Computed values

B20 CoSi in P213, +2.4% uniaxial strain along [110], other dimensions held | PET-OMat-S (machine-learned potential) | strain-induced change in total energy: 6.899 meV atom⁻¹ | axial stress under uniaxial loading (tensile positive): 8.162 GPa
spinel Mg2GeO4, [001] axis strained uniaxially by +2.4% | r2SCAN-L | strain-induced change in total energy: 2.702 meV atom⁻¹ | axial stress under uniaxial loading (tensile positive): 5.088 GPa
SnSiO4 in I-4, -2.4% uniaxial strain along [100] | GGA-PBEsol | strain-induced change in total energy: 1.259 meV atom⁻¹ | axial stress under uniaxial loading (tensile positive): -0.808 GPa
CsCl-type KH in Pm-3m, +1.2% biaxial strain in the (001) plane | optPBE-vdW | strain-induced change in total energy: 0.679 meV atom⁻¹ | mean biaxial stress (tension positive): 0.615 GPa
monoclinic AlGaSb2O8 in P2, No. 3, biaxial ε∥ = -0.5%, (001) plane | r2SCAN+rVV10 | strain-induced change in total energy: 0.651 meV atom⁻¹ | mean biaxial stress (tension positive): -2.063 GPa
rhombohedral Rh2PtNiAl4 in R-3m, No. 166, +4.5% [1-100]/[0001] shear strain | MACE-MPA-0 (machine-learned potential) | strain-induced change in total energy: 3.961 meV atom⁻¹ | tangential stress: 2.150 GPa
rhombohedral GeAs2Te4 in R-3m, No. 166, [1-100] axis strained uniaxially by -3.6% | r2SCAN+rVV10 | strain-induced change in total energy: 9.240 meV atom⁻¹ | axial stress under uniaxial loading (tensile positive): -2.922 GPa
zinc-blende ZnS, [001] axis strained uniaxially by +2% | PET-MAD-S 1.6 (machine-learned potential) | strain-induced change in total energy: 1.545 meV atom⁻¹ | axial stress under uniaxial loading (tensile positive): 1.252 GPa
InGa7Se6S2 in P3m1, +1% uniaxial strain along [11-20] | r2SCAN+D3(BJ)-ATM | strain-induced change in total energy: 0.689 meV atom⁻¹ | axial stress under uniaxial loading (tensile positive): 0.882 GPa
orthorhombic Ti2Cr in Cmcm, No. 63, (001) plane strained biaxially by -1.5%, remaining dimensions unchanged | SevenNet-l3i5 (machine-learned potential) | strain-induced change in total energy: 8.046 meV atom⁻¹ | mean biaxial stress (tension positive): -6.021 GPa
Si4C3Ge in I-42m, +1% uniaxial strain along [110], other dimensions held | r²SCAN | strain-induced change in total energy: 1.438 meV atom⁻¹ | axial stress under uniaxial loading (tensile positive): 3.724 GPa
trigonal SrCaNI in P-3m1, No. 164, biaxial ε∥ = -0.5%, (0001) plane | AM05 | strain-induced change in total energy: 0.446 meV atom⁻¹ | mean biaxial stress (tension positive): -0.597 GPa